DFT results

formula, space group, case, method, remark, result
monoclinic O6SrV2, C2/c, "(001) facet, d_slab = 11.2 Å", DFT (PBEsol), -, electron affinity 3.95 eV
Ra2CuPoO6, Fm-3m, "neutral Cu vacancy, 40-atom cell", HSE06 hybrid DFT, -, density of states within about 0.4 eV of the Fermi level 0.254 states/eV per atom
Sc6BiSb3Te2, C2, -, SOGGA, doubtful: it includes the strain energy of another functional's geometry, energy of mixing from Sc3Sb2Te and Sc3Bi2Te in the C2/c structure -0.070 meV/atom
trigonal CrMo5N8W2, P3m1, "C on the N site (site 5 of 8), C doping level: 12.5%", r2SCAN meta-GGA, -, density of states within about 0.4 eV of the Fermi level 0.426 states/eV per atom
B20 NiSi, P213, "Bi substituting for Ni, 1 in 16", HSE12s, "doubtful: the average over energy may be far from the value at the Fermi level itself, and can even change the other way", density of states within about 0.4 eV of the Fermi level 0.286 states/eV per atom
orthorhombic BiGaO3, Pmc2_1, "Sn on the Bi site, 1 out of 6", HSE06 hybrid DFT, -, theoretical gap between filled and empty levels 1.307 eV; net spin moment of the cell 1 μB; largest spin moment on one atom 0.396 μB
NpCu2Ge2, I4/mmm, "(100) surface, 8.0 Å film", DFT-LDA, -, density of states within about 0.2 eV of the Fermi level 2.233 states/eV per atom; spin polarisation near the Fermi level 83.37 %; largest spin moment on one atom 3.872 μB
BiSbSeTe2, Cm, "sheet, 2 layers", r2SCAN+D3(BJ), -, hole mass (harmonic mean over directions) 0.438 m_e
tetragonal Mg2ScY3, P4/mmm, "neutral vacant Y site (next to 8 Mg and 6 Y), 54 atoms per supercell", N12, -, density of states within about 0.4 eV of the Fermi level 1.405 states/eV per atom
tetragonal ordered Sr0.75Ca0.25F2, I4/mmm, "Ag on the Ca site, 1 out of 4", SevenNet-0 (machine-learned potential), -, substitution energy 8.43 eV
cubic Ni5U, F-43m, "neutral H at an interstitial site, 24-atom supercell, Ni-rich conditions", HSE06 hybrid DFT, doubtful: it includes the strain energy of another functional's geometry, formation energy -0.11 eV
La6Al2NO, Fm-3m, "Pb substituting for Al, 1 in 8", BEEF-vdW, -, density of states within about 0.4 eV of the Fermi level 0.646 states/eV per atom